Computed values

According to PBEsol on HSE06 geometries, an Ag(Zn) center in ZnO (zinc oxide) (charge +1, spin 1, about Cs symmetry, nucleus: Zn with 4 O at 1.95 to 2.02 Å, 3.42 Å from the atom with the most spin, mean of 3 alike) has a ⁶⁷Zn electric quadrupole coupling e²qQ/h of 9.16 MHz and a Voronoi spin population of the atom of 0.010 electrons.
At the DD-PBE0 on HSE06 geometries level, the Oᵢ–Al(Zn) pair in InGaZnO₄ (IGZO) in No. 10 (Ga and Zn ordered in rows, charge 0, spin 1/2, about C1 symmetry, nucleus: Zn with 5 O at 2.00 to 2.22 Å, 2.38 Å from the atom with the most spin) (remark: this charge is never the stable one) shows a ⁶⁷Zn electric quadrupole coupling e²qQ/h of -9.60 MHz and a Voronoi spin population of the atom of 0.011 electrons.